DFT results

Within VASP (PBEsol, Makov-Payne), a gate stack of 5 nm HfO2 on 3.5 nm SiO2 with isolated Nb dopants in the HfO2 is found to have a binding energy Eb of 0.000 eV, a memory window of 3.02 V, a log10 of the retention time in seconds of 6.90 and a base-10 logarithm of the erase time t_erase in s of -3.13. C2H4 on the Ca site of Ca-doped MgO(001) was studied in CCSD(T) embedded in MP2 and periodic PBE-D3, where its binding energy Eb equals 0.324 eV. N2 on NaF(001) at −2% strain was studied in VASP (PBE-D3), where its binding energy Eb equals 0.0784 eV.